With r2SCAN+rVV10, we obtain for CrTe2I (Cmcm) a conduction-band density of states effective mass of 0.77 m0, a lightest principal electron mass of 0.61 m0, an electron effective mass in the heaviest direction of 1.07 m0, an interband spacing to the next-higher band at the electron band edge of 1.20 eV, a m*_DOS,h of 0.48 m0 and a smallest principal effective mass of holes of 0.23 m0.
With r2SCAN meta-GGA, we obtain for MgIn2S4 (I-4) a conduction-band density of states effective mass of 0.28 m0, a lightest principal electron mass of 0.28 m0, an electron effective mass in the heaviest direction of 0.30 m0, an interband spacing to the next-higher band at the electron band edge of 1.42 eV, a m*_DOS,h of 4.76 m0 and a smallest principal effective mass of holes of 1.49 m0.
Calculations on CaNiO2 (Fd-3m) with r2SCAN+U yield a conduction-band density of states effective mass of 4.86 m0, a minimum CB to CB+1 separation ΔE_min around the CBM of 0.00 eV, a lightest principal electron mass of 2.62 m0, an electron effective mass in the heaviest direction of 2.62 m0, an interband spacing to the next-higher band at the electron band edge of 0.02 eV and a m*_DOS,h of 7.62 m0.
Calculations on SnSiO4 (P2/c) with r2SCAN meta-GGA yield a conduction-band density of states effective mass of 0.31 m0, a lightest principal electron mass of 0.31 m0, an electron effective mass in the heaviest direction of 0.33 m0, an interband spacing to the next-higher band at the electron band edge of 2.99 eV, a m*_DOS,h of 11.50 m0 and a smallest principal effective mass of holes of 2.50 m0.
With r2SCAN meta-GGA, we obtain for PbTi2O5 (Pmmn) a conduction-band density of states effective mass of 4.06 m0, a lightest principal electron mass of 1.00 m0, an interband spacing to the next-higher band at the electron band edge of 0.52 eV, a m*_DOS,h of 2.73 m0, a smallest principal effective mass of holes of 1.35 m0 and a largest principal effective mass of holes of 2.60 m0.
Calculations on In2SCl3 (R-3m) with r2SCAN+rVV10 yield a conduction-band density of states effective mass of 0.43 m0, a lightest principal electron mass of 0.39 m0, an electron effective mass in the heaviest direction of 0.58 m0, an interband spacing to the next-higher band at the electron band edge of 0.46 eV, a m*_DOS,h of 8.19 m0 and a smallest principal effective mass of holes of 1.62 m0.
Calculations on Sr3SiO5 (P4/ncc) with r2SCAN meta-GGA yield a conduction-band density of states effective mass of 0.42 m0, a lightest principal electron mass of 0.42 m0, an electron effective mass in the heaviest direction of 0.43 m0, an interband spacing to the next-higher band at the electron band edge of 0.37 eV, a m*_DOS,h of 8.88 m0 and a smallest principal effective mass of holes of 1.59 m0.
With r2SCAN+rVV10, we obtain for Cs2NiO2 (I4/mmm) a conduction-band density of states effective mass of 18.86 m0, a lightest principal electron mass of 31.79 m0, an interband spacing to the next-higher band at the electron band edge of 0.07 eV, a m*_DOS,h of 9.22 m0, a smallest principal effective mass of holes of 4.44 m0 and a splitting between the top two valence bands at the VBM of 0.08 eV.
Calculations on KFeS2 (C2/c) with r2SCAN meta-GGA yield a conduction-band density of states effective mass of 5.888 m0, a lightest principal electron mass of 2.231 m0, an electron effective mass in the heaviest direction of 24.152 m0, an interband spacing to the next-higher band at the electron band edge of 0.12 eV, a m*_DOS,h of 2.303 m0 and a smallest principal effective mass of holes of 0.763 m0.
Calculations on AgAuCl4 (C2/c) with r2SCAN meta-GGA yield a conduction-band density of states effective mass of 1.54 m0, an electron effective mass along the lightest direction (r2SCAN) of 0.69 m0, an electron effective mass in the heaviest direction of 4.25 m0, an interband spacing to the next-higher band at the electron band edge of 0.47 eV, a m*_DOS,h of 1.82 m0 and a smallest principal effective mass of holes of 1.20 m0.
Calculations on Cu3TeI (Pmm2) with r2SCAN+rVV10 yield a conduction-band density of states effective mass of 0.21 m0, a lightest principal electron mass of 0.15 m0, an electron effective mass in the heaviest direction of 0.37 m0, an interband spacing to the next-higher band at the electron band edge of 2.05 eV, a m*_DOS,h of 1.77 m0 and a smallest principal effective mass of holes of 0.23 m0.
Calculations on Zn2P2Se6 (P-31c) with r2SCAN+rVV10 yield a conduction-band density of states effective mass of 0.24 m0, a lightest principal electron mass of 0.15 m0, an electron effective mass in the heaviest direction of 0.67 m0, an interband spacing to the next-higher band at the electron band edge of 0.52 eV, a m*_DOS,h of 3.01 m0 and a smallest principal effective mass of holes of 0.47 m0.
Calculations on wulfenite (PbMoO4) (I41/a) with r2SCAN meta-GGA yield a conduction-band density of states effective mass of 4.66 m0, a lightest principal electron mass of 0.80 m0, an electron effective mass in the heaviest direction of 18.16 m0, an interband spacing to the next-higher band at the electron band edge of 0.63 eV, a m*_DOS,h of 4.59 m0 and a smallest principal effective mass of holes of 1.22 m0.
Calculations on rhombohedral LaAlO3 with r2SCAN meta-GGA yield a conduction-band density of states effective mass of 1.19 m0, a lightest principal electron mass of 0.76 m0, an electron effective mass in the heaviest direction of 0.78 m0, an interband spacing to the next-higher band at the electron band edge of 0.00 eV, a m*_DOS,h of 5.71 m0 and a smallest principal effective mass of holes of 1.63 m0.
Calculations on Sr5Mg6Hg4P10 (C2/m) with r2SCAN meta-GGA yield a conduction-band density of states effective mass of 0.69 m0, a lightest principal electron mass of 0.17 m0, an electron effective mass in the heaviest direction of 1.69 m0, an interband spacing to the next-higher band at the electron band edge of 0.17 eV, a m*_DOS,h of 0.52 m0 and a smallest principal effective mass of holes of 0.20 m0.
With r2SCAN meta-GGA, we obtain for Ba3O2(O2) (I4/mmm) a conduction-band density of states effective mass of 0.96 m0, a lightest principal electron mass of 0.44 m0, an electron effective mass in the heaviest direction of 7.26 m0, an interband spacing to the next-higher band at the electron band edge of 1.17 eV, a m*_DOS,h of 4.48 m0 and a smallest principal effective mass of holes of 0.71 m0.
Calculations on SrZnInP2 (R-3m) with r2SCAN meta-GGA yield a conduction-band density of states effective mass of 0.442 m0, a lightest principal electron mass of 0.156 m0, an electron effective mass in the heaviest direction of 6.051 m0, an interband spacing to the next-higher band at the electron band edge of 0.59 eV, a m*_DOS,h of 0.364 m0 and a smallest principal effective mass of holes of 0.126 m0.
Calculations on 3R-MoS2 (R3m) with r2SCAN+D4 yield a conduction-band density of states effective mass of 3.71 m0, a minimum CB to CB+1 separation ΔE_min around the CBM of 0.76 eV, a lightest principal electron mass of 0.50 m0, an electron effective mass in the heaviest direction of 4.78 m0, an interband spacing to the next-higher band at the electron band edge of 1.44 eV and a m*_DOS,h of 0.76 m0. In experiments on MoS2 (P63/mmc), the electron mass is 0.85 m_e (approximate, electron-doped surface layer, density of order 1e13 cm-2, ARPES).
Calculations on Li2PbO3 (C2/c) with r2SCAN meta-GGA yield a conduction-band density of states effective mass of 0.368 m0, a lightest principal electron mass of 0.332 m0, an electron effective mass in the heaviest direction of 0.413 m0, an interband spacing to the next-higher band at the electron band edge of 3.90 eV, a m*_DOS,h of 3.33 m0 and a smallest principal effective mass of holes of 0.949 m0.
Calculations on MoAsTe2 (P-3m1) with r2SCAN meta-GGA yield a conduction-band density of states effective mass of 4.70 m0, a lightest principal electron mass of 0.71 m0, an electron effective mass in the heaviest direction of 2.00 m0, an interband spacing to the next-higher band at the electron band edge of 0.38 eV, a m*_DOS,h of 2.38 m0 and a smallest principal effective mass of holes of 1.45 m0.
Calculations on Mg3TeO6 (R3) with r2SCAN meta-GGA yield a conduction-band density of states effective mass of 0.471 m0, a lightest principal electron mass of 0.471 m0, an electron effective mass in the heaviest direction of 0.492 m0, an interband spacing to the next-higher band at the electron band edge of 4.63 eV, a m*_DOS,h of 16.683 m0 and a smallest principal effective mass of holes of 6.581 m0.
Calculations on LiCu3HfTe4 (P-43m) with r2SCAN+rVV10 yield a conduction-band density of states effective mass of 2.83 m0, a lightest principal electron mass of 0.92 m0, an electron effective mass in the heaviest direction of 0.92 m0, an interband spacing to the next-higher band at the electron band edge of 0.65 eV, a m*_DOS,h of 1.44 m0 and a smallest principal effective mass of holes of 0.67 m0.
Calculations on Tl2Zr(BO3)2 (R-3m) with r2SCAN meta-GGA yield a conduction-band density of states effective mass of 4.07 m0, a lightest principal electron mass of 0.67 m0, an electron effective mass in the heaviest direction of 1.62 m0, an interband spacing to the next-higher band at the electron band edge of 0.79 eV, a m*_DOS,h of 4.16 m0 and a smallest principal effective mass of holes of 1.57 m0.
Calculations on Ge2Te3Br4 (P-3m1) with r2SCAN meta-GGA yield a conduction-band density of states effective mass of 0.37 m0, a lightest principal electron mass of 0.27 m0, an electron effective mass in the heaviest direction of 1.14 m0, an interband spacing to the next-higher band at the electron band edge of 0.21 eV, a m*_DOS,h of 4.02 m0 and a smallest principal effective mass of holes of 0.47 m0.